1. gaseous RhBr(CO), name: bromo(carbonyl)rhodium: ωB97M-V without VV10//ωB97X-D3(BJ) (remark: not checked against measurements) average static electronic dipole polarizability 11.1 Å3
2. gaseous BCl(PH3), name: chloro(phosphine)boron: ωB97M-V without VV10//ωB97X-D3(BJ) (remark: not checked against measurements; a ground state's spin is unsure) average static electronic dipole polarizability 10.2 Å3
3. gaseous Ga(O)Me, name: methyloxogallium: ωB97M-V without VV10//ωB97X-D3(BJ) (remark: not checked against measurements) average static electronic dipole polarizability 6.63 Å3
4. gaseous GaH2(NEt2), name: (diethylamido)dihydridogallium: ωB97M-V without VV10//ωB97X-D3(BJ) (remark: not checked against measurements) average static electronic dipole polarizability 13.6 Å3
5. gaseous PCl2(NHtBu), name: (tert-butylamino)dichlorophosphine: ωB97M-V without VV10//ωB97X-D3(BJ) (remark: not checked against measurements) average static electronic dipole polarizability 16.9 Å3
6. gaseous StBu, name: tert-butanethiyl radical: ωB97M-V without VV10//ωB97X-D3(BJ) (remark: not checked against measurements) average static electronic dipole polarizability 10.9 Å3
7. gaseous NiCl(NH2), name: amidochloronickel: ωB97M-V without VV10//ωB97X-D3(BJ) (remark: not checked against measurements) average static electronic dipole polarizability 8.26 Å3
8. gaseous Sn(OMe)4, name: tetramethoxotin: ωB97M-V without VV10//ωB97X-D3(BJ) (remark: not checked against measurements) average static electronic dipole polarizability 15.3 Å3
9. gaseous Rh(MeCp)(CO), name: carbonyl(methylcyclopentadienyl)rhodium: ωB97M-V without VV10//ωB97X-D3(BJ) (remark: not checked against measurements; a ground state's spin is unsure) average static electronic dipole polarizability 17.2 Å3
10. gaseous P(iPr)Cl2, name: dichloro(isopropyl)phosphine: ωB97M-V without VV10//ωB97X-D3(BJ) (remark: not checked against measurements) average static electronic dipole polarizability 13.7 Å3
11. gaseous SiHClBr, name: bromochlorosilyl radical: ωB97M-V without VV10//ωB97X-D3(BJ) (remark: not checked against measurements) average static electronic dipole polarizability 9.72 Å3
12. gaseous SiCl3(NEt2), name: trichloro(diethylamino)silane: ωB97M-V without VV10//ωB97X-D3(BJ) (remark: not checked against measurements) average static electronic dipole polarizability 18.0 Å3
13. gaseous Te(SiMe3)2, name: bis(trimethylsilyl)tellurium: ωB97M-V without VV10//ωB97X-D3(BJ) (remark: not checked against measurements) average static electronic dipole polarizability 25.6 Å3
14. gaseous TeOBr, name: bromooxotellurium: ωB97M-V without VV10//ωB97X-D3(BJ) (remark: not checked against measurements) average static electronic dipole polarizability 9.61 Å3
15. gaseous GaF3(thf), name: trifluoro(tetrahydrofuran)gallium: ωB97M-V without VV10//ωB97X-D3(BJ) (remark: not checked against measurements) average static electronic dipole polarizability 11.0 Å3
16. gaseous HfCp2(OH)2, name: bis(cyclopentadienyl)dihydroxohafnium: ωB97M-V without VV10//ωB97X-D3(BJ) (remark: not checked against measurements) average static electronic dipole polarizability 21.6 Å3
17. gaseous InCl(PH3), name: chloro(phosphine)indium: ωB97M-V without VV10//ωB97X-D3(BJ) (remark: not checked against measurements) average static electronic dipole polarizability 13.6 Å3
18. gaseous SnCl4, name: tin tetrachloride: ωB97M-V without VV10//ωB97X-D3(BJ) (remark: not checked against measurements) average static electronic dipole polarizability 13.8 Å3
19. gaseous TiCl3(NEtMe), name: trichloro(ethylmethylamido)titanium: ωB97M-V without VV10//ωB97X-D3(BJ) (remark: not checked against measurements) average static electronic dipole polarizability 18.9 Å3
20. gaseous GeH3(NEtMe), name: (ethylmethylamino)germane: ωB97M-V without VV10//ωB97X-D3(BJ) (remark: not checked against measurements) average static electronic dipole polarizability 12.0 Å3
21. gaseous GeH(GeH3), name: (germyl)hydridogermanium: ωB97M-V without VV10//ωB97X-D3(BJ) (remark: not checked against measurements) average static electronic dipole polarizability 11.1 Å3
22. gaseous Se(OEt), name: ethoxoselenium: ωB97M-V without VV10//ωB97X-D3(BJ) (remark: not checked against measurements) average static electronic dipole polarizability 8.76 Å3
23. gaseous AlH2(PH3), name: dihydrido(phosphine)aluminium: ωB97M-V without VV10//ωB97X-D3(BJ) (remark: not checked against measurements) average static electronic dipole polarizability 12.0 Å3
24. gaseous AuS, name: gold monosulfide: ωB97M-V without VV10//ωB97X-D3(BJ) (remark: not checked against measurements) average static electronic dipole polarizability 8.18 Å3